Calculated properties

1. CuCoS2 [No. 194]: MACE-MPA-0 (machine-learned potential) incompressibility 81 GPa
2. ordered Sc0.5In0.5N [No. 156]: GGA-PBEsol electron effective mass m* 0.19 mₑ
3. K2AuAgTe2 [No. 12]: HSE06 hybrid DFT strong-absorption onset (α = 10 μm⁻¹) 2.426 eV, reflectance at 589 nm 23.28 %, n(589 nm) 2.865, Im(ñ) at 589 nm 0.030, n(193 nm) 1.380, Im(ñ) at 193 nm 1.599
4. La2Ag3Au [No. 25]: vdW-DF-cx formation enthalpy -0.39 eV/atom